Calculated properties

- L10 NiPd (P4/mmm, no. 123): MEAM (force field) (remark: doubtful: the cell and its end members may not have kept one structure) enthalpy of mixing ΔH_mix with respect to pure Fm3̄m nickel and Fm3̄m palladium 13.28 meV atom⁻¹